Calculations on Fd-3m diamond containing 2.8×10²¹ cm⁻³ of substitutional N (1.56% of all C sites) (periodic impurity array (q = 0), undoped r2SCAN latt. params., site sym. 3m, w/o SOC) with DFT (r2SCAN) (remark: not checked against measurements) yield a N contribution to the conduction band minimum of 5.0 % and a minority-spin CBM minus majority-spin CBM of -0.245 eV.

With TASK on r2SCAN geometries, we obtain for Si (Fd-3m) with N on 3.12% of the Si sites (1.5×10²¹ cm⁻³) (periodic array of neutral dopants, at the undoped r2SCAN lattice, site symmetry 3m, no spin-orbit coupling) (remark: not checked against measurements; another form is close in energy, and other methods may prefer it) a N contribution to the conduction band minimum of 6.2 % and a minority-spin CBM minus majority-spin CBM of -0.307 eV.